| Crystal | Space group | Case | observed | Functional | Remark | Result |
|---|---|---|---|---|---|---|
| tetragonal WC | P4/nmm | +0.75% biaxial strain parallel to (100) | unstrained WC (P-6m2): density = 15.7 g/cm³ (pore-free) | r²SCAN | - | c 4.592 Å; density ρ 15.37 g/cc; mean NN distance 2.170 Å; smallest first-neighbour distance of tungsten 2.170 Å; longest center-to-vertex distance in the W coordination polyhedron 2.319 Å; strain along the (100) plane normal -0.576 % |
| rhombohedral Nb2VN3 | R32 | under uniaxial strain of +0.8% in the [1-100] direction | - | r²SCAN | - | c 8.401 Å; density ρ 7.569 g/cc; mean NN distance 2.166 Å; smallest first-neighbour distance of vanadium 2.172 Å; longest center-to-vertex distance in the V coordination polyhedron 2.184 Å; average lateral strain -0.178 % |
| tetragonal TaTi | P4/nmm | -1.5% biaxial strain parallel to (100) | - | r²SCAN | - | c 6.371 Å; density ρ 10.87 g/cc; mean NN distance 2.819 Å; smallest first-neighbour distance of tantalum 2.815 Å; longest center-to-vertex distance in the Ta coordination polyhedron 3.370 Å; strain along the (100) plane normal 1.897 % |
| tetragonal Fe3Ni2 | P4/mmm | under uniaxial strain of +1.6% in the [100] direction | - | r²SCAN | - | c 17.87 Å; density ρ 8.296 g/cc; mean NN distance 2.502 Å; smallest first-neighbour distance of iron 2.496 Å; longest center-to-vertex distance in the Fe coordination polyhedron 2.620 Å; average lateral strain -0.457 % |
| tetragonal CeNi2P2 | I4/mmm | - | - | r²SCAN | doubtful | c 9.329 Å; longest center-to-vertex distance in the P coordination polyhedron 2.358 Å |
| In3AlP2Sb2 | P3m1 | +1% biaxial strain in the (10-10) plane | - | r²SCAN | - | c 14.46 Å; density ρ 4.820 g/cc; mean NN distance 2.598 Å; smallest first-neighbour distance of indium 2.579 Å; longest center-to-vertex distance in the In coordination polyhedron 2.855 Å; strain along the (10-10) plane normal -0.824 % |
| rhombohedral LiLa2FeO6 | R-3 | -1% biaxial strain parallel to (11-20) | - | HSE | not the ground state | c 12.92 Å; density ρ 6.565 g/cc; mean NN distance 1.967 Å; smallest first-neighbour distance of lithium 2.010 Å; longest center-to-vertex distance in the Li coordination polyhedron 2.030 Å; strain along the (11-20) plane normal 0.761 % |
| Rb2LiAuH6 | I4/mmm | -1% uniaxial strain along [100] | - | HSE | - | c 10.05 Å; density ρ 3.855 g/cc; mean NN distance 1.937 Å; smallest first-neighbour distance of hydrogen 1.633 Å; longest center-to-vertex distance in the H coordination polyhedron 1.777 Å |